Task: estimate the PBEsol result for AlGa3N2P2 in Cmm2, #35 (remark: without LO-TO splitting).
Answer: highest zone-center phonon 550 cm⁻¹

Task: estimate the PBE0+SOC result for Mg2S2Te3Zn3 in R3m, #160.
Answer: volume 26.7 Å³ per atom

Q: What does LDA give for Mg2PdO4 (magnesium palladium oxide) in Cmmm, #65?
A: The volume is 10.6 Å³ per atom.

Task: estimate the HISS result for Cl4Cs2F2Ge in I4/mmm, #139 (at 4 gigapascals).
Answer: calculated smallest direct gap 4.765 eV

Task: estimate the LDA result for Al5P3Sb2 in R3m, #160.
Answer: calculated band gap 0.20 eV

Q: What does PBEsol give for the Ti-Ta-Pt compound TiTa5Pt2 in P-4m2, #115?
A: The lowest optical phonon at the zone centre (negative if imaginary) is 77.30 cm⁻¹, the resistivity from phonons at 300 K (in the basal plane) is 112.0 μΩ cm, the resistivity from phonons at 300 K (along c) is 105.0 μΩ cm, the electron-phonon coupling constant λ is 0.817 and the electrons' mean free path at 300 K is 2.882 nm.

Task: estimate the BEEF-vdW result for the Ta-Cu compound TaCu2 in I4/mmm, #139.
Answer: lowest optical phonon at the zone centre (negative if imaginary) 132.7 cm⁻¹

Task: estimate the SG4 result for half-Heusler ZrNiGe in F-43m (+3% biaxial strain in the (001) plane).
Answer: lowest optical phonon at the zone centre (negative if imaginary) 191.8 cm⁻¹

Q: What does HSE06 give for the Mg-Au-Ga compound Mg4AuGa in I422, #97?
A: The calculated band gap is 0.00 eV.

Q: What does r2SCAN give for the V-Ru-In compound V2Ru3In in P4/mmm, #123?
A: The phonon-limited resistivity at 300 K is 111.0 μΩ cm.

Q: What does rMS-RPBEl give for the Ca-Zn-Ga-Al compound CaZn2GaAl in Imm2, #44?
A: The calculated band gap is 0.00 eV.

Q: What does HSE06 give for CaAuPdGe2 (calcium gold palladium germanide) in I-4m2, #119?
A: The volume is 19.7 Å³ per atom.